Computed values

Crystal  Space group  Case  Method  Remark  Result
Mo36 N19  Cm  neutral vacant nitrogen site  DFT-r2SCAN  -  M_tot(with vacancy) − M_tot(pristine) 0.00 μ_B
B1 Mg1 Rh3(111)  Pm3̄m  -  r²SCAN+rVV10  -  surface energy 2.29 J m-2
ordered Ge₀.₅Si₀.₅  R3̄m  -  DFT-r2SCAN  -  electronic contribution to the dielectric constant from r2SCAN 13.49
Ho1 La1 O6 Tl2  Pc  -  DFT-r2SCAN  4f moments left out  net magnetization 0.00 μB per atom
Ge1 Ir2 Mg1  Fm3̄m  -  DFT-r2SCAN  -  calculated density 14.18 g/cm^3; formation energy with respect to competing phases 78 meV/atom; cohesive energy Ec 5.30 eV per atom; electronic DOS g(EF) 0.26 per eV per atom
monazite-type BiPO₄(100)  P2₁/c  -  DFT-r2SCAN  -  surface energy 0.49 J m-2
Be3 Cd1 Se4  Pna2₁  -  DFT-HSE06  -  computed minimum direct energy gap 3.72 eV
Ba3 Br1 Rb1 Te3  P4/mmm  neutral vacant bromine site, Br-rich  r²SCAN+rVV10  -  formation enthalpy 4.35 eV
As1 B1 Mo1 Ta2  Cmcm  -  r²SCAN+rVV10  -  net magnetization 0.00 μB per atom
B4 Nb3 Re2 Ti1(120)  Amm2  -  DFT-r2SCAN  -  surface energy 3.55 J m-2
Cu1 Ga3 Ir2  C2  -  DFT-r2SCAN  -  net magnetization 0.00 μB per atom
S1 Sc1 Se1  C2/m  -  DFT-r2SCAN  -  net magnetization 0.00 μB per atom